Calculated properties

VCo₃ (No. 194), +3% (0001) biaxial strain, out-of-plane dimension fixed
functional: r²SCAN
electronic density of states near the Fermi level (within about 0.4 eV): 0.909 states/eV per atom
elastic strain energy: 37.12 meV atom⁻¹
average in-plane normal stress (+ tensile, − compressive): 17.35 GPa

HfZr5N6 (P-62m), on the lattice of HfZr5O6
functional: PBEsol
electronic density of states near the Fermi level (within about 0.4 eV): 0.504 states/eV per atom
G_Hill: 86.77 GPa
VRH-averaged elastic modulus E: 231.9 GPa
stiffness matrix element C11: 312.4 GPa
stiffness matrix element C12: 222.8 GPa
stiffness matrix element C13: 148.2 GPa

LaFeSe3 (Pnma), spins ferromagnetic
functional: r²SCAN
electronic density of states near the Fermi level (within about 0.4 eV): 0.416 states/eV per atom
near-EF spin polarization: -38.63 %
largest single-site spin moment (m_max): 3.379 μ_B

Sn₁₃C (No. 119), at 2 gigapascals
functional: PBEsol
electronic density of states near the Fermi level (within about 0.4 eV): 0.208 states/eV per atom